crystal  space group  method  thermal-conductivity-weighted median phonon mean free path at 600 K from r2SCAN BTE calculations [nm]  r2SCAN BTE 4ph share of heat-carrying phonon scattering at T = 600 K [%]
Ba$_6$SrYb$_2$Al$_6$O$_{18}$  Pnnm  r²SCAN  13.8  14.0